Simulation summary

Task: estimate the r2SCAN+rVV10 result for a single HCl molecule on a suspended graphene membrane with a nanopore left by one missing six-membered ring and 6 oxygen atoms replacing the rim carbons (permeation TS) (remark: within the noise).
Answer: imaginary vibrational frequency along the pathway with the membrane atoms frozen 91 1/cm